chalcopyrite CuAlS2 (I-42d), Bi substituting for Cu, 1 in 8 by HSE06 (remark: doubtful: it includes the strain energy of another functional's geometry) -> substitution energy 3.6 eV